DFT results

LaAlO3 in the amorphous state, reaction La-O + H2O → La-OH + H-O of one molecule with one La-O bond, at one 2.5 Å bond picked as typical, with the attacked La bonded to 8 O, and the leaving O to 1 Al and 3 La at angles of 92°, 98° and 104° to the bond
functional: rev-vdW-DF2 on r2SCAN+rVV10 geometries
remark: the same calculation in r2SCAN+rVV10 missed its lab check on reaction energies; a learned potential made the glass; other bonds change too; the search is unsure in glasses with a metal; the attacked bond doesn't fully break
E(product) − E(empty glass) − E(free molecule): -0.12 eV

a-Si3N4 with 4.3 NH2/nm² and 4.3 NH/nm², O atom (in CO2; bonded to C, and to Si of the surface) of reacted CO2 (turned into CH2NO2 (with NH2 from the slab, on Si)), coverage 0.86 per nm²
functional: r2SCAN ΔSCF on r2SCAN+rVV10 geometries
remark: not checked against measurements; one small patch, and a learned potential made the glass; the surface is metastable, as it has a lower form; other products may be lower
O 1s CLS vs. C-bonded O in gas-phase CO2: -4.40 eV
initial-state contribution to the O 1s core-level shift relative to O bonded to C in gas-phase CO2: -2.04 eV
final-state term of ΔBE(O 1s) vs. gas-phase CO2 (reference O bonded to C): -2.36 eV

OH-terminated amorphous InGaZnO4 (6.9 OH nm⁻²), surface O atom (bonded to Ga and In, and to Zn of the adsorbate; 0.4 Å below the adsorbate-free surface's top heavy atom) beside the adsorbed product of the step O-H* + ZnEt2 → O-ZnEt* + C2H6, coverage 0.86 per nm²
functional: r2SCAN on r2SCAN+rVV10 geometries
remark: one small patch, and a learned potential made the glass; the surface is metastable, as it has a lower form; the product may have lower forms
net Bader charge of the oxygen atom in the ground state: -1.27 e
Bader charge of O with the core hole (hole charge included): -0.78 e

scission of surface-bound Ti(HBr)NBr2 into surface-bound TiNBr2 and HBr on the N/Ti termination of TiN(100)
functional: harmonic transition-state theory on r2SCAN+rVV10//rev-vdW-DF2
remark: the same calculation in rev-vdW-DF2 missed its lab check on barriers; a bond is so stretched that an adsorbate may be little more than its pieces; freeing the products takes more than this barrier; a reactant or product has no intact minimum
log10(k_1/s⁻¹), forward step, T = 200 °C: 11.8
log10(k_1/s⁻¹), forward step, T = 300 °C: 11.9
log10(k_1/s⁻¹), forward step, T = 400 °C: 12.0